Calculated properties

PtSSe (space group C2/m, #12), two-dimensional structure, 3L / BEEF-vdW / conduction band minimum below the vacuum level: 4.94 eV
(11-20)-oriented TlScGeCl₆ surface (space group P312, #149), film thickness 13.4 Å / DFT-r2SCAN / conduction band minimum below the vacuum level: 3.46 eV
TlCaTeI, Br on the I site in a sheet, substituted fraction x = 1/9 / PBEsol+D3(BJ) (remark: doubtful) / conduction band minimum below the vacuum level: 3.60 eV
(110)-oriented ordered Mg₀.₅Cd₀.₅S₀.₅Se₀.₅ surface (space group Pmn2₁, #31), film thickness 10.8 Å / DFT-HSE06 / conduction band minimum below the vacuum level: 3.67 eV
(010)-oriented LaAcS₄ surface (space group Cm, #8), film thickness 10.3 Å / DFT-r2SCAN / conduction band minimum below the vacuum level: 2.71 eV
(11-20)-oriented GaBP₂ surface (space group P3m1, #156), film thickness 3.5 Å / DFT-HSE06 / conduction band minimum below the vacuum level: 3.88 eV
InAl4N2P3 (space group R3m), (11-20) surface, 5.5 Å film / SG4 / conduction band minimum below the vacuum level: 4.45 eV
(10-10)-oriented SnPb₂S₂Se surface (space group P-3m1, #164), film thickness 10.9 Å / DFT-r2SCAN / conduction band minimum below the vacuum level: 3.92 eV
(010)-oriented Ga₂SSe₂ surface (space group Cm, #8), film thickness 11.3 Å / HSE12s / conduction band minimum below the vacuum level: 3.90 eV
(001)-oriented InLiSi₂O₆ surface (space group C2/c, #15), film thickness 7.6 Å / DFT-PBEsol / conduction band minimum below the vacuum level: 4.47 eV
(11-20)-oriented BiInTe₂ surface (space group R3m, #160), film thickness 6.6 Å / r2SCAN+SOC / conduction band minimum below the vacuum level: 4.23 eV
(010)-oriented CoLaN₃ surface (space group C2/m, #12), film thickness 4.0 Å / DFT-r2SCAN / conduction band minimum below the vacuum level: 2.45 eV
Zr₃S₅Te, two-dimensional structure / optB88-vdW (remark: doubtful) / conduction band minimum below the vacuum level: 5.26 eV
CaZnSbH (space group R3m), (11-20) surface, 4.3 Å film / DFT-PBEsol / conduction band minimum below the vacuum level: 2.84 eV
imiterite (HgAg₂S₂) (space group P2₁/c, #14), (010) face, film thickness 11.8 Å / HSE12s / conduction band minimum below the vacuum level: 4.34 eV
rhombohedral BaCeO3 (space group R-3c), (11-20) surface, 9.4 Å film / DFT-HSE06 / conduction band minimum below the vacuum level: 1.90 eV
(100)-oriented thallium hexafluoroantimonate surface (space group C2/m, #12), film thickness 7.6 Å / HSE12s / conduction band minimum below the vacuum level: 3.72 eV
MoSSe, Sb on the Se site in a sheet, substituted fraction x = 1/12 / HISS (remark: doubtful) / conduction band minimum below the vacuum level: 5.23 eV
(010)-oriented ordered InP₀.₅Sb₀.₅ surface (space group Cm, #8), film thickness 4.4 Å / DFT-HSE06 / conduction band minimum below the vacuum level: 3.35 eV
(001)-oriented Sr₃SeTe₂ surface (space group Immm, #71), film thickness 13.8 Å / mBEEF / conduction band minimum below the vacuum level: 2.57 eV
CuIn2AsSe2 (space group I-4m2), (100) surface, 4.2 Å film / DFT-r2SCAN / conduction band minimum below the vacuum level: 4.14 eV
(100)-oriented GaCd₂AgO₄ surface (space group I-42m, #121), film thickness 5.1 Å / DFT-r2SCAN / conduction band minimum below the vacuum level: 5.23 eV
(100)-oriented ordered Cd₀.₂Hg₀.₈S₀.₄Se₀.₆ surface (space group Imm2, #44), film thickness 8.5 Å / DFT-r2SCAN / conduction band minimum below the vacuum level: 4.73 eV
Ag2CdSiS3Se (space group Cm), (010) surface, 15.7 Å film / WC / conduction band minimum below the vacuum level: 4.47 eV